AgCu3Ni6Ca2 (space group Imm2)
functional: SOGGA
atomic volume: 14.0 Å³ per atom